Simulation summary

PBE0-D3(BJ)//ωB97X-D3(BJ) predicts that gaseous CoCl(NH2)⁺ (quintet, cation of: amidochlorocobalt) (remark: the triplet is spin-contaminated, so the true gap may differ much; a ground state's spin is unsure) has an electronic energy of the triplet relative to the quintet of 0.15 eV.
PBE0-D3(BJ)//ωB97X-D3(BJ) gives gaseous ReH4⁻ (quintet, anion of: rhenium tetrahydride) an electronic energy of the triplet relative to the quintet of 0.21 eV and an electronic energy of the singlet relative to the quintet of 0.25 eV.
r²SCAN-D4//ωB97X-D3(BJ) gives gaseous Nb(OMe) (name: methoxoniobium) (remark: the triplet is spin-contaminated, so the true gap may differ much) an electronic energy of the triplet relative to the quintet of 0.67 eV.
ωB97M-V//ωB97X-D3(BJ) gives gaseous NbI2⁻ (quintet, anion of: niobium diiodide) an electronic energy of the triplet relative to the quintet of 0.28 eV.
r²SCAN-D4//ωB97X-D3(BJ) gives gaseous VMe2⁻ (quintet, anion of: dimethylvanadium) (remark: the triplet is spin-contaminated, so the true gap may differ much) an electronic energy of the triplet relative to the quintet of 0.36 eV.
ωB97M-V//ωB97X-D3(BJ) gives gaseous Ru(OH)2 (name: dihydroxoruthenium) an electronic energy of the triplet relative to the quintet of 0.51 eV.
PBE0-D3(BJ)//ωB97X-D3(BJ) gives gaseous CoS2⁻ (quintet, anion of: cobalt disulfide) (remark: the triplet is spin-contaminated, so the true gap may differ much; a ground state's spin is unsure) an electronic energy of the triplet relative to the quintet of 0.22 eV.
B2GP-PLYP-D3(BJ)//ωB97X-D3(BJ) gives gaseous CoClBr⁺ (quintet, cation of: bromochlorocobalt) (remark: the triplet is spin-contaminated, so the true gap may differ much) an electronic energy of the triplet relative to the quintet of 0.21 eV.